With MGGAC, we obtain for the (110) surface of Ti2TaGe (P4/mmm) (7.0 Å film) a density of states within about 0.2 eV of the Fermi level of 0.828 states/eV per atom. Calculations on Cd_Cr (4-fold site) in C6 Cr23 (Fm-3m) (1 in 23) with DFT (r2SCAN) yield a substitution energy of 1.77 eV. With DFT (LDA), we obtain for the (11-20) Ag1 Cr1 Te2 surface (R-3m) (7.9 Å film) (remark: doubtful: it includes the strain energy of another functional's geometry) a surface energy of 0.48 J/m². With DFT (r2SCAN), we obtain for C1 N1 Ta2 (Cmc21) a lattice constant a of 5.735 Å, a lattice constant b of 5.976 Å and a lattice constant c of 5.181 Å.